Relaxed structures from a DFT study of W on Si's site at the 30° Shockley partial in Si (Fd-3m)

They can include metastable forms and reference structures, such as a clean host or a free molecule. Learned potentials proposed many of the starting structures, and made any amorphous part.

The defect in the perfect supercell (Si575W), relaxed in r2SCAN:
576
Lattice="20.0042 -18.8602 0 20.0042 18.8602 0 0 0 15.3993" pbc="T T T"
Si 20.011 -16.493 0.007
Si 22.232 -15.71 0.001
Si 15.558 -13.361 0.007
Si 22.227 -13.354 -0.001
Si 17.78 -12.573 0.003
Si 11.112 -10.221 0.005
Si 17.778 -10.216 0.001
Si 13.334 -9.432 0.003
Si 13.335 -7.073 0.001
Si 8.891 -6.288 0.003
Si 15.558 -6.285 -0.002
Si 28.936 -6.26 0.011
Si 8.894 -3.929 0.002
Si 28.923 -3.909 0.015
Si 35.63 -3.884 0.045
Si 4.453 -3.141 0.006
Si 11.116 -3.141 -0.001
Si 24.458 -3.148 0
Si 4.452 -0.783 0.004
Si 24.455 -0.79 0.003
Si 31.14 -0.81 0.021
Si 37.805 -0.766 0.019
Si 0.015 0.013 0.01
Si 6.675 0.007 0
Si 26.679 -0.008 0.008
Si 33.349 -0.002 0.026
Si 26.676 2.349 0.007
Si 33.344 2.355 0.017
Si 22.228 3.144 0
Si 28.902 3.125 0.011
Si 35.565 3.141 0.012
Si 28.898 5.487 0.007
Si 24.45 6.285 0.003
Si 31.118 6.28 0.008
Si 24.449 8.643 0.002
Si 26.673 9.425 0.004
Si 20.006 11.794 0.005
Si 26.673 11.784 0.004
Si 15.536 12.637 0
Si 22.23 12.576 0.006
Si 22.235 14.934 0.009
Si 17.832 15.747 0.029
Si 31.164 -3.177 0.052
Si 14.392 8.776 1.808
Si 18.897 -15.712 1.932
Si 18.893 -13.355 1.929
Si 25.563 -13.353 1.917
Si 14.446 -12.575 1.932
Si 21.115 -12.569 1.924
Si 14.445 -10.217 1.928
Si 21.113 -10.212 1.922
Si 27.788 -10.206 1.905
Si 16.666 -9.429 1.925
Si 23.337 -9.428 1.917
Si 30.012 -9.416 1.892
Si 10.001 -7.075 1.928
Si 16.669 -7.071 1.923
Si 23.351 -7.071 1.911
Si 30.036 -7.06 1.928
Si 12.224 -6.287 1.926
Si 18.891 -6.283 1.921
Si 25.582 -6.289 1.902
Si 32.241 -6.224 1.894
Si 5.563 -3.931 1.931
Si 12.227 -3.928 1.924
Si 18.895 -3.925 1.921
Si 25.572 -3.932 1.925
Si 7.785 -3.142 1.927
Si 14.45 -3.141 1.922
Si 21.119 -3.141 1.923
Si 27.794 -3.142 1.939
Si 1.121 -0.78 1.935
Si 7.785 -0.782 1.924
Si 14.45 -0.782 1.918
Si 21.118 -0.783 1.923
Si 27.79 -0.787 1.938
Si 3.342 0.005 1.93
Si 10.006 0.009 1.92
Si 16.671 0.01 1.917
Si 23.343 -0.002 1.927
Si 30.018 -0.019 1.946
Si 36.684 0.009 1.943
Si 30.013 2.342 1.938
Si 3.339 2.362 1.926
Si 10.007 2.369 1.915
Si 16.668 2.371 1.91
Si 23.34 2.356 1.926
Si 36.679 2.364 1.938
Si 5.561 3.149 1.921
Si 25.564 3.139 1.931
Si 32.231 3.139 1.941
Si 12.228 3.163 1.909
Si 18.893 3.151 1.918
Si 12.224 5.526 1.898
Si 18.89 5.51 1.914
Si 25.562 5.497 1.929
Si 32.228 5.497 1.935
Si 7.781 6.297 1.912
Si 21.115 6.29 1.922
Si 27.787 6.277 1.932
Si 14.421 6.378 1.863
Si 21.113 8.648 1.92
Si 27.784 8.637 1.929
Si 23.338 9.429 1.927
Si 30.006 9.426 1.93
Si 16.648 9.459 1.898
Si 16.651 11.812 1.918
Si 23.341 11.787 1.93
Si 18.884 12.586 1.921
Si 25.564 12.571 1.93
Si 18.917 14.941 1.949
Si 21.135 15.722 1.94
Si 32.229 -3.886 2.015
Si 34.465 -3.128 1.957
Si 34.462 -0.775 1.954
Si 22.227 -13.356 3.848
Si 24.45 -12.57 3.842
Si 17.778 -10.213 3.85
Si 24.45 -10.213 3.84
Si 20 -9.426 3.845
Si 26.675 -9.428 3.834
Si 20.007 -7.068 3.843
Si 26.677 -7.071 3.837
Si 15.557 -6.285 3.848
Si 22.234 -6.284 3.838
Si 28.898 -6.28 3.841
Si 15.562 -3.926 3.847
Si 22.232 -3.927 3.848
Si 11.116 -3.14 3.848
Si 17.785 -3.138 3.846
Si 11.117 -0.781 3.844
Si 17.784 -0.779 3.842
Si 6.673 0.003 3.849
Si 13.339 0.008 3.84
Si 20.008 0.004 3.847
Si 6.671 2.361 3.846
Si 13.337 2.368 3.832
Si 20.005 2.363 3.844
Si 8.893 3.15 3.841
Si 15.55 3.18 3.819
Si 8.892 5.507 3.835
Si 22.227 5.502 3.848
Si 15.54 5.551 3.796
Si 11.114 6.297 3.828
Si 17.774 6.303 3.832
Si 11.112 8.654 3.816
Si 17.766 8.66 3.825
Si 19.995 9.436 3.839
Si 13.33 9.456 3.798
Si 13.344 11.808 3.811
Si 19.997 11.793 3.847
Si 20.008 -16.499 3.856
Si 22.23 -15.714 3.851
Si 15.558 -13.357 3.858
Si 17.78 -12.57 3.853
Si 11.112 -10.22 3.856
Si 13.334 -9.431 3.853
Si 13.335 -7.073 3.85
Si 8.891 -6.289 3.854
Si 8.894 -3.93 3.852
Si 28.901 -3.923 3.869
Si 35.573 -3.917 3.877
Si 4.455 -3.143 3.857
Si 24.457 -3.146 3.851
Si 31.116 -3.119 3.926
Si 4.451 -0.785 3.854
Si 24.454 -0.788 3.853
Si 31.12 -0.772 3.89
Si 37.793 -0.78 3.866
Si 0.007 0.004 3.86
Si 26.677 -0.001 3.861
Si 33.345 0.006 3.877
Si 26.674 2.355 3.859
Si 33.343 2.361 3.868
Si 22.23 3.144 3.851
Si 28.9 3.132 3.865
Si 35.565 3.147 3.863
Si 28.897 5.491 3.859
Si 24.452 6.283 3.855
Si 31.117 6.282 3.86
Si 24.45 8.641 3.853
Si 26.675 9.421 3.857
Si 26.673 11.781 3.857
Si 15.563 12.587 3.855
Si 22.224 12.574 3.852
Si 22.238 14.932 3.863
Si 17.792 15.724 3.868
Si 32.232 -6.283 5.742
Si 16.665 2.377 5.748
Si 12.225 5.501 5.748
Si 14.445 6.294 5.743
Si 14.449 8.649 5.719
Si 10.003 9.427 5.746
Si 18.893 -15.716 5.781
Si 18.891 -13.358 5.777
Si 25.559 -13.359 5.767
Si 14.446 -12.574 5.783
Si 21.113 -12.572 5.772
Si 14.445 -10.216 5.779
Si 21.11 -10.214 5.769
Si 27.782 -10.216 5.76
Si 16.666 -9.428 5.775
Si 23.332 -9.429 5.763
Si 10.002 -7.076 5.779
Si 16.669 -7.07 5.771
Si 23.335 -7.072 5.767
Si 30.017 -7.078 5.752
Si 12.225 -6.287 5.776
Si 18.892 -6.282 5.768
Si 25.558 -6.286 5.761
Si 5.562 -3.932 5.781
Si 12.227 -3.928 5.773
Si 18.896 -3.923 5.772
Si 25.563 -3.929 5.782
Si 32.236 -3.93 5.83
Si 7.783 -3.145 5.777
Si 14.45 -3.139 5.77
Si 21.122 -3.14 5.775
Si 27.785 -3.141 5.79
Si 34.457 -3.141 5.803
Si 1.115 -0.785 5.784
Si 7.782 -0.786 5.774
Si 14.449 -0.78 5.765
Si 21.119 -0.782 5.774
Si 27.787 -0.785 5.789
Si 34.455 -0.785 5.799
Si 3.338 0 5.779
Si 10.004 0.002 5.77
Si 16.669 0.015 5.76
Si 23.345 -0.003 5.78
Si 30.009 0.001 5.814
Si 36.678 0.001 5.791
Si 3.335 2.358 5.776
Si 10.003 2.36 5.765
Si 23.342 2.356 5.778
Si 30.008 2.354 5.8
Si 36.676 2.358 5.787
Si 5.557 3.144 5.771
Si 12.226 3.145 5.758
Si 25.566 3.138 5.786
Si 32.23 3.141 5.794
Si 18.891 3.153 5.766
Si 18.886 5.512 5.761
Si 25.562 5.495 5.782
Si 32.229 5.498 5.787
Si 7.777 6.287 5.761
Si 21.112 6.291 5.769
Si 27.789 6.269 5.79
Si 21.108 8.648 5.767
Si 27.786 8.631 5.784
Si 16.669 9.436 5.758
Si 23.334 9.429 5.775
Si 30.006 9.425 5.782
Si 16.672 11.792 5.778
Si 23.33 11.786 5.78
Si 18.893 12.576 5.777
Si 25.557 12.569 5.78
Si 18.897 14.933 5.791
Si 21.12 15.717 5.785
Si 28.869 -6.273 7.649
Si 13.341 9.419 7.642
Si 20.003 -16.505 7.706
Si 22.225 -15.719 7.7
Si 15.557 -13.362 7.707
Si 22.221 -13.362 7.697
Si 17.778 -12.574 7.702
Si 24.442 -12.577 7.691
Si 11.112 -10.222 7.707
Si 17.776 -10.216 7.699
Si 24.437 -10.22 7.687
Si 13.334 -9.432 7.704
Si 19.998 -9.428 7.694
Si 26.659 -9.438 7.683
Si 13.336 -7.073 7.701
Si 19.998 -7.07 7.693
Si 26.653 -7.083 7.691
Si 8.89 -6.289 7.703
Si 15.559 -6.284 7.698
Si 22.219 -6.285 7.69
Si 8.894 -3.931 7.701
Si 15.56 -3.925 7.696
Si 22.233 -3.928 7.703
Si 28.902 -3.918 7.718
Si 35.562 -3.934 7.725
Si 4.448 -3.146 7.705
Si 11.116 -3.143 7.698
Si 17.782 -3.133 7.695
Si 24.462 -3.147 7.713
Si 4.447 -0.788 7.703
Si 11.116 -0.785 7.694
Si 17.779 -0.771 7.691
Si 24.457 -0.789 7.709
Si 31.125 -0.803 7.736
Si 37.786 -0.789 7.715
Si 0 -0.003 7.709
Si 6.67 -0.001 7.699
Si 13.338 0.003 7.692
Si 20.005 0.006 7.697
Si 26.683 -0.009 7.721
Si 33.343 -0.006 7.726
Si 26.678 2.348 7.714
Si 6.668 2.356 7.695
Si 13.338 2.36 7.684
Si 20.001 2.365 7.694
Si 33.342 2.35 7.718
Si 8.89 3.144 7.69
Si 15.56 3.147 7.681
Si 22.227 3.145 7.7
Si 28.907 3.113 7.738
Si 35.563 3.14 7.712
Si 8.888 5.502 7.685
Si 15.56 5.501 7.668
Si 22.223 5.503 7.697
Si 28.901 5.478 7.722
Si 11.113 6.283 7.672
Si 17.779 6.294 7.688
Si 24.448 6.284 7.704
Si 31.118 6.279 7.713
Si 11.128 8.635 7.655
Si 24.445 8.642 7.702
Si 17.777 8.652 7.688
Si 20 9.432 7.695
Si 26.671 9.423 7.705
Si 13.332 11.764 7.653
Si 19.99 11.789 7.709
Si 26.671 11.782 7.704
Si 15.546 12.569 7.699
Si 22.218 12.572 7.708
Si 22.228 14.929 7.71
Si 17.78 15.713 7.716
Si 31.13 -3.157 7.765
Si 29.959 -7.09 9.539
Si 9.959 9.372 9.541
Si 18.89 -15.721 9.631
Si 18.888 -13.363 9.627
Si 25.549 -13.369 9.615
Si 14.445 -12.581 9.633
Si 21.109 -12.576 9.622
Si 14.445 -10.221 9.629
Si 21.105 -10.218 9.618
Si 27.748 -10.229 9.613
Si 16.666 -9.431 9.625
Si 23.325 -9.433 9.612
Si 10.002 -7.075 9.628
Si 16.668 -7.072 9.623
Si 23.323 -7.075 9.614
Si 12.225 -6.286 9.626
Si 18.89 -6.282 9.621
Si 25.543 -6.295 9.614
Si 32.261 -6.313 9.576
Si 5.56 -3.932 9.629
Si 12.227 -3.927 9.624
Si 18.893 -3.923 9.621
Si 25.579 -3.938 9.64
Si 7.782 -3.145 9.626
Si 14.449 -3.139 9.622
Si 21.117 -3.141 9.625
Si 1.11 -0.791 9.633
Si 7.782 -0.787 9.623
Si 14.449 -0.78 9.619
Si 21.116 -0.782 9.623
Si 27.798 -0.806 9.647
Si 34.453 -0.801 9.649
Si 3.333 -0.005 9.628
Si 10.004 -0.001 9.62
Si 16.67 0.012 9.62
Si 23.341 -0.001 9.63
Si 36.673 -0.007 9.64
Si 3.33 2.351 9.625
Si 10.001 2.357 9.614
Si 16.667 2.372 9.616
Si 23.338 2.357 9.627
Si 36.673 2.35 9.636
Si 5.552 3.136 9.62
Si 12.225 3.14 9.61
Si 25.563 3.138 9.634
Si 32.231 3.125 9.646
Si 18.891 3.151 9.62
Si 12.231 5.497 9.591
Si 18.888 5.509 9.618
Si 25.56 5.496 9.63
Si 32.228 5.487 9.638
Si 7.765 6.279 9.609
Si 14.451 6.281 9.591
Si 21.113 6.29 9.623
Si 27.785 6.278 9.636
Si 14.44 8.629 9.563
Si 21.11 8.647 9.623
Si 27.783 8.638 9.631
Si 16.655 9.428 9.612
Si 23.335 9.429 9.627
Si 30.005 9.427 9.63
Si 16.63 11.785 9.64
Si 23.336 11.786 9.63
Si 18.866 12.571 9.637
Si 25.56 12.57 9.629
Si 18.889 14.927 9.64
Si 21.114 15.712 9.635
Si 32.232 -3.975 9.694
Si 27.812 -3.161 9.663
Si 34.446 -3.158 9.653
Si 30.04 -0.082 9.698
Si 30.024 2.299 9.667
Si 22.218 -13.365 11.547
Si 24.439 -12.583 11.542
Si 17.776 -10.219 11.549
Si 24.424 -10.227 11.538
Si 19.998 -9.43 11.546
Si 26.637 -9.448 11.53
W 31.108 -7.871 11.525
Si 20.001 -7.071 11.546
Si 26.643 -7.102 11.525
Si 15.558 -6.285 11.548
Si 22.224 -6.287 11.546
Si 28.843 -6.314 11.55
Si 15.56 -3.926 11.547
Si 22.23 -3.929 11.549
Si 11.116 -3.141 11.549
Si 17.782 -3.137 11.547
Si 11.116 -0.782 11.546
Si 17.781 -0.778 11.545
Si 6.67 -0.003 11.548
Si 13.338 0.007 11.544
Si 20.005 0.005 11.548
Si 6.665 2.354 11.545
Si 13.337 2.366 11.54
Si 20.003 2.363 11.546
Si 8.888 3.138 11.54
Si 15.555 3.166 11.543
Si 8.869 5.494 11.536
Si 15.549 5.529 11.538
Si 22.225 5.502 11.549
Si 11.109 6.233 11.531
Si 17.777 6.298 11.543
Si 11.087 8.565 11.495
Si 17.768 8.656 11.543
Si 13.36 9.421 11.479
Si 19.995 9.434 11.547
Si 13.354 11.788 11.533
Si 20.002 -16.506 11.555
Si 22.224 -15.721 11.551
Si 15.554 -13.371 11.557
Si 17.776 -12.579 11.552
Si 11.112 -10.221 11.555
Si 13.334 -9.432 11.553
Si 13.335 -7.073 11.55
Si 8.891 -6.288 11.552
Si 28.941 -3.975 11.584
Si 8.894 -3.929 11.551
Si 35.558 -3.909 11.588
Si 4.449 -3.146 11.553
Si 24.456 -3.147 11.555
Si 31.161 -0.939 11.637
Si 4.447 -0.788 11.552
Si 24.455 -0.79 11.554
Si 37.788 -0.787 11.565
Si 0.001 -0.002 11.559
Si 26.68 -0.01 11.563
Si 33.34 -0.038 11.582
Si 26.676 2.348 11.559
Si 33.337 2.329 11.569
Si 22.227 3.145 11.551
Si 28.902 3.124 11.568
Si 35.558 3.128 11.562
Si 28.898 5.486 11.559
Si 24.449 6.285 11.554
Si 31.118 6.28 11.559
Si 24.448 8.642 11.552
Si 26.672 9.426 11.555
Si 19.995 11.791 11.554
Si 26.673 11.784 11.554
Si 15.553 12.6 11.597
Si 22.222 12.573 11.553
Si 22.231 14.93 11.557
Si 17.784 15.718 11.569
Si 31.217 -3.369 11.735
Si 27.749 -10.235 13.44
Si 14.411 8.706 13.448
Si 18.89 -15.722 13.481
Si 18.888 -13.363 13.477
Si 25.549 -13.368 13.467
Si 14.446 -12.579 13.481
Si 21.11 -12.575 13.473
Si 14.445 -10.219 13.477
Si 21.107 -10.217 13.471
Si 16.667 -9.431 13.475
Si 23.329 -9.432 13.468
Si 29.945 -9.44 13.459
Si 10.002 -7.075 13.477
Si 16.668 -7.072 13.473
Si 23.337 -7.075 13.47
Si 29.992 -7.072 13.479
Si 12.224 -6.286 13.475
Si 18.891 -6.284 13.472
Si 25.563 -6.295 13.458
Si 5.561 -3.93 13.479
Si 12.227 -3.928 13.473
Si 18.894 -3.926 13.471
Si 25.573 -3.937 13.476
Si 27.801 -3.159 13.482
Si 34.462 -3.176 13.543
Si 7.783 -3.142 13.476
Si 14.449 -3.139 13.471
Si 21.118 -3.142 13.473
Si 1.116 -0.785 13.483
Si 7.783 -0.784 13.474
Si 14.449 -0.781 13.469
Si 21.117 -0.784 13.473
Si 27.793 -0.802 13.486
Si 34.448 -0.809 13.508
Si 3.337 -0.002 13.478
Si 10.005 0.005 13.471
Si 16.67 0.011 13.469
Si 23.342 -0.002 13.477
Si 30.024 -0.039 13.497
Si 36.674 -0.015 13.494
Si 30.016 2.328 13.487
Si 36.671 2.346 13.487
Si 3.332 2.354 13.475
Si 10.004 2.365 13.468
Si 16.667 2.372 13.465
Si 23.34 2.356 13.476
Si 5.553 3.138 13.471
Si 25.564 3.138 13.482
Si 32.231 3.132 13.489
Si 12.227 3.151 13.467
Si 18.892 3.152 13.47
Si 12.232 5.511 13.474
Si 18.889 5.51 13.468
Si 25.562 5.496 13.479
Si 32.229 5.492 13.483
Si 7.762 6.277 13.461
Si 14.437 6.335 13.464
Si 21.113 6.29 13.473
Si 27.786 6.277 13.482
Si 21.111 8.648 13.472
Si 27.784 8.637 13.479
Si 16.651 9.446 13.465
Si 23.336 9.43 13.476
Si 30.006 9.427 13.479
Si 16.667 11.802 13.506
Si 23.336 11.788 13.478
Si 18.893 12.581 13.484
Si 25.561 12.572 13.478
Si 18.903 14.938 13.49
Si 21.124 15.718 13.483
Si 32.374 -4.266 13.736
Si 13.225 12.176 15.198
Si 11.122 8.705 15.349
Si 13.263 9.694 15.258
Si 24.449 -12.569 15.393
Si 24.447 -10.211 15.391
Si 20 -9.429 15.397
Si 26.673 -9.433 15.377
Si 20.003 -7.071 15.396
Si 26.704 -7.076 15.367
Si 22.226 -6.287 15.394
Si 15.56 -3.927 15.396
Si 22.232 -3.929 15.397
Si 17.782 -3.138 15.396
Si 11.116 -0.782 15.396
Si 17.782 -0.778 15.393
Si 13.338 0.006 15.393
Si 20.006 0.004 15.397
Si 6.675 2.367 15.396
Si 13.338 2.364 15.39
Si 20.004 2.362 15.394
Si 8.898 3.163 15.391
Si 15.555 3.165 15.388
Si 8.898 5.526 15.384
Si 15.55 5.528 15.378
Si 22.226 5.502 15.398
Si 11.121 6.333 15.38
Si 17.777 6.302 15.39
Si 17.772 8.66 15.386
Si 19.999 9.436 15.396
